## LaTaN<sub>3</sub> (space group Cm, #8)
r2SCAN meta-GGA results
electron polaron effective mass: 1.1 m_e

## BaPd(PO<sub>4</sub>)<sub>2</sub> (space group C2/m, #12)
r2SCAN meta-GGA results
electron polaron effective mass: 5.8 m_e

## Ba<sub>3</sub>Y<sub>2</sub>MoO<sub>9</sub> (space group C2/c, #15)
r2SCAN meta-GGA results
electron polaron effective mass: 5.1 m_e

## YScO<sub>3</sub> (space group R-3, #148)
r2SCAN meta-GGA results
electron polaron effective mass: 3.8 m_e

## YRhTeO<sub>6</sub> (space group P-31c, #163)
r2SCAN meta-GGA results
electron polaron effective mass: 18 m_e

## MgPt3O6 (space group Cmmm)
r2SCAN meta-GGA results
electron polaron effective mass: 2.3 m_e
hole-polaron mass m<sub>pol</sub>: 1.1 m_e

## SbB<sub>2</sub>O<sub>4</sub>F (space group P3<sub>2</sub>, #145)
r2SCAN meta-GGA results
electron polaron effective mass: 11 m_e

## baddeleyite-type NbON (space group P21/c)
r2SCAN meta-GGA results
electron polaron effective mass: 1.8 m_e
hole-polaron mass m<sub>pol</sub>: 2.2 m_e

## Bi<sub>6</sub>TiV<sub>2</sub>O<sub>16</sub> (space group C2, #5)
r2SCAN meta-GGA results
electron polaron effective mass: 4.1 m_e

## Sr<sub>3</sub>WN<sub>4</sub> (space group Pmn2<sub>1</sub>, #31)
r2SCAN meta-GGA results
electron polaron effective mass: 1.8 m_e

## PdO2 (space group Pnnm)
r2SCAN meta-GGA results
electron polaron effective mass: 1.9 m_e
hole-polaron mass m<sub>pol</sub>: 1.5 m_e

## NbS2F2 (space group P-1)
r2SCAN+rVV10 and r2SCAN results
electron polaron effective mass: 4.3 m_e
hole-polaron mass m<sub>pol</sub>: 11 m_e

## RhSbTe (space group P2<sub>1</sub>3, #198)
r2SCAN meta-GGA results
electron polaron effective mass: 1.7 m_e
hole-polaron mass m<sub>pol</sub>: 0.28 m_e

## HfSnSi<sub>2</sub>O<sub>7</sub> (space group C2, #5)
r2SCAN meta-GGA results
electron polaron effective mass: 4.3 m_e

## AgTaTeO<sub>6</sub> (space group P-31c, #163)
r2SCAN meta-GGA results
electron polaron effective mass: 1.2 m_e

## Li<sub>8</sub>TaNb<sub>7</sub>O<sub>24</sub> (space group R3, #146)
r2SCAN meta-GGA results
electron polaron effective mass: 8.4 m_e

## β-MgMoO<sub>4</sub>
r2SCAN meta-GGA results
electron polaron effective mass: 20 m_e

## ZnO<sub>2</sub> (space group Pa-3, #205)
r2SCAN meta-GGA results
electron polaron effective mass: 4.9 m_e

## BiAlBr<sub>6</sub> (space group P-1, #2)
r2SCAN+rVV10 and r2SCAN results
electron polaron effective mass: 2.6 m_e

## Ga<sub>3</sub>AlP<sub>4</sub> (space group P-43m, #215)
r2SCAN meta-GGA results
electron polaron effective mass: 0.41 m_e

## MgNiO3 (space group R-3)
r2SCAN+U results
electron polaron effective mass: 9.1 m_e
hole-polaron mass m<sub>pol</sub>: 7.2 m_e

## wolframite-type GaTaO<sub>4</sub>
r2SCAN meta-GGA results
electron polaron effective mass: 1.7 m_e

## YB<sub>3</sub>O<sub>6</sub> (space group Ibam, #72)
r2SCAN meta-GGA results
electron polaron effective mass: 2.3 m_e

## CaNbO<sub>4</sub> (space group P-1, #2)
r2SCAN meta-GGA results
electron polaron effective mass: 8.3 m_e